| compound | case | functional | remark | result |
|---|---|---|---|---|
| OH-terminated m-HfO2(-111) (terminal OH: 2.3 nm⁻², bridging OH: 2.3 nm⁻²) | surface Hf atom (bonded to 6 O, and to N of the adsorbate; 1.8 Å below the adsorbate-free surface's top heavy atom) beside intact adsorbed SiH3(NMe2), coverage 0.76 × 10¹⁴ cm⁻² | r2SCAN+rVV10 | - | distance from Hf to its nearest bonded O neighbour 2.07 Å; d_max(Hf–O) 2.29 Å; bond length between surface Hf and adsorbate N 2.50 Å |
| the aqueous cleavage of the Si-H bond of SiH3-H by HF with H3O⁺ | 3 further explicit waters, etchant at 1 mol/L, its parts already together, direct path with no adduct | PBE0-D3(BJ)/SMD//B3LYP-D4 | this method missed its lab check | ΔG(separated reactants → reactant complex) at 25 °C 26.7 kJ mol⁻¹; ΔG_TS relative to the free reactants at 25 °C (Si–F formed, Si–H broken, 3 H transferred) 91.7 kJ mol⁻¹; Gibbs free energy of the product complex relative to the separated reactants at 25 °C -35.9 kJ mol⁻¹ |
| gas-phase dissociative electron attachment e⁻ + NbCl5(OMe2) → NbCl4(OMe2) + Cl⁻ | - | r2SCAN-D4//ωB97X-D3(BJ) | not checked against measurements | thermochemical threshold at 0 K -0.48 eV |
| aqueous cleavage of the Sn-O bond of Sn(OH)3-OZn(OH)(H2O)2 (a cluster model of an oxide of In, Ga, Zn or Sn, such as IGZO or ITO) by H2O2 (keeping its O-O bond) | 3 additional explicit water molecules, 1 M etchant, pathway in which the metal first binds the incoming group | ωB97M-V/C-PCM//B3LYP-D4 | this method missed its lab check; includes the metal's uptake of water; the metal may hold too few waters; forms with a further bridge, which can be much lower, were left out | ΔG(separated reactants → reactant complex) at 25 °C -113.9 kJ mol⁻¹; ΔG_TS1 relative to the sum of the isolated reactants (Sn–O bond making, T = 25 °C) -77.2 kJ mol⁻¹; Gibbs free energy of the first intermediate (bond intact, new non-water ligand on the metal) relative to the separated reactants at 25 °C -103.5 kJ mol⁻¹; Gibbs free energy change from the isolated reactants to the second transition state (involving 2 H transfers) at 25 °C -81.4 kJ mol⁻¹; ΔG of the second intermediate vs. separated reactants (bond intact, new ligand other than H2O on the metal, 25 °C) -114.6 kJ mol⁻¹; free energy at 25 °C of the third activated complex (cleavage of the Sn-O bond) with the separated reactants taken as zero -66.0 kJ mol⁻¹ |
| adsorbate-free Ta (110) facet | surface Ta atom (bonded to 10 Ta, and to Si and Cl of the adsorbate; 0.1 Å above the adsorbate-free surface's top heavy atom; Ta-Ta 2.79 to 3.56 Å, Ta-adsorbate Si 2.50 Å, Ta-adsorbate Cl 2.54 Å) beside reacted SiHCl3 (split into ClSi (on Ta), H (on Ta) and 2 × Cl (on Ta)), coverage 0.81 × 10¹⁴ cm⁻² | PBEsol ΔSCF on r2SCAN+rVV10 geometries | its lab check passed, but had no case like this; other products may be lower | E_B(Ta 4f7/2) (E_F = 0, calibrated to one experimental line) 21.88 eV; E_B(Ta 4f7/2) − E_B(substrate Ta 4f7/2) 0.32 eV |
| bare cubic TaN(100), distorted | etch step *NH2 + *NH → *N + NH3(g) (NH3 forming from NH2 and a neighbouring NH; once the site has reacted with 3 HCl), cell area 1.54 nm² | r2SCAN+rVV10 | not checked against measurements; a better way to the gas may need less; a higher saddle may lie on the way; other bonds change too; the ideal slab's distortion is peculiar to this cell; the initial surface may have a lower form; the reference surface relaxed to a lower form; the saddle covers only a later part of the step | max_(i<j) (E_j − E_i) along the reaction path, including desorption 2.05 eV |
| Si(100)-(2×1), with one OH and one H on each dimer, and every OH on the same side of the row | Ti atom (in C4H12O4Ti; bonded to 4 O, and to O of the surface) of reacted Ti(OMe)4 (turned into C4H13O5Ti (with OH from the slab, on Si)), coverage 0.85 per nm² | r2SCAN ΔSCF on r2SCAN+rVV10 geometries | its lab check passed, but had no case like this; the surface is metastable, as it has a lower form; its calibration, in a metal, may not carry over; other products may be lower; less sure, as electrons probably drifted into a level that the hole pulls down; less sure for a transition metal in a compound | BE(Ti 2p3/2) relative to E_vac of the surface prior to adsorption (single-line experimental calibration) 461.53 eV |
| N adsorbed on clean Ru(10-10), coverage 6.5 nm⁻² | reaction N(g) → N(surface), cell area 0.92 nm² | r2SCAN+rVV10 | this method missed its lab check; r2SCAN+rVV10's magnetism here may be an artefact | ΔE_r averaged over coverage from 0 to this value -5.52 eV |
| Ti-doped β-Ga2O3 (C2/m, 1.67% of Ga sites substituted, 6.3×10²⁰ cm⁻³) | periodically repeated neutral dopants, site with 6 O neighbors, r2SCAN lattice constants of the pristine host, no SOC | TASK on r2SCAN geometries | not checked against measurements | spin magnetic moment per dopant atom 0.98 Bohr magnetons; magnetisation projected onto the Ti atom 0.92 Bohr magnetons; magnetization on the sites adjacent to Ti -0.10 Bohr magnetons |
| gas-phase protolysis Ti(N(CH3)2)4 + CH3CH(CH3)OH → Ti(CH3CH(CH3)O)(N(CH3)2)3 + HN(CH3)2 | - | ωB97X-D3(BJ) | - | distance between the newly bonded Ti and O atoms in the first product 1.81 Å; Ti-O Mayer BO (bond formed, product 1) 0.90; first product's Hirshfeld charge on titanium 0.53 e; length of the newly formed H–N bond in the second product 1.01 Å; Mayer bond order between the newly bonded H and N atoms in the second product 0.98 |
| AlN(10-10), outermost Al atoms each bonded to one OH, outermost N atoms each bonded to one H | reaction O-H* + WF6 → O-WF5* + HF (first ligand exchange), surface supercell of 0.93 nm² | RPBE//r2SCAN+rVV10 | not checked against measurements; other bonds change too | adsorption energy prior to reaction, negative for binding 0.28 eV |
| gas-phase reaction Rh(C2H4)2Cp + CH3CH2OH = Rh(CH3CH2O)(C2H4)2 + CpH | - | PW6B95-D3(BJ)//ωB97X-D3(BJ) | the same calculation in ωB97M-V missed its lab check on activation energies; the saddle lies below the separated products | enthalpy of activation at 298 K (singlet pathway, from separated reactants) 129.8 kJ mol⁻¹ |
| gaseous In(OH)2 | name: dihydroxoindium | binary-encounter-Bethe (BEB) theory on G0W0 levels//ωB97X-D3(BJ) | not checked against measurements | total electron-impact ionization cross section Q_ion(10 eV) 0.115 Å²; total electron-impact ionization cross section Q_ion(12 eV) 0.424 Å²; total electron-impact ionization cross section Q_ion(15 eV) 1.39 Å²; total electron-impact ionization cross section Q_ion(20 eV) 3.06 Å²; total electron-impact ionization cross section Q_ion(30 eV) 5.40 Å²; total electron-impact ionization cross section Q_ion(50 eV) 7.81 Å² |
| third transition state along the aqueous fluorine anion (F⁻) etching pathway of SiGe, modeled as Si-Ge bond cleavage in the Si(OH)3-Ge(GeH3)3 cluster | 3 further explicit waters, etchant at 1 mol/L, associative path; at this point: H transfer | ωB97M-V/SMD//B3LYP-D4 | - | IAO charge on the central Si atom 1.96 e; IAO atomic charge on the departing Ge atom -0.26 e |
| bare (110)-oriented Mo | band of the symmetric Mo-C stretch of CH3 bonded to three Mo (one mode per cell) at the reacting site after the step NMe2* → NMe* + CH3* (earlier: NMe2 is adsorbed alone), simulation cell of 1.1 nm² | rev-vdW-DF2 | such values missed their lab check in r2SCAN+rVV10; the product may have lower forms | ν̃_harm 393 cm⁻¹ |
| a-InGaZnO (In:Ga:Zn = 3:1:1) | Zn atom (bonded to 4 O; 2.73 Å from the defect) at an O vacancy with one H 2.1 Å away (charge -1; as H on metal; the missing O was bonded to 1 In and 3 Zn; the metals nearest to the vacant site are Zn at 1.6 Å, Zn at 1.9 Å, In at 2.0 Å, Zn at 2.7 Å and Zn at 3.3 Å) | r²SCAN | such values missed their lab check; a learned potential made the glass; it may ionize in a larger cell; metals trap two of the electrons, and in HSE06 such forms are almost never as stable as charge +1 | ⁶⁷Zn quadrupole coupling constant (C_Q) 27.2 MHz; electric field gradient asymmetry parameter 0.13 |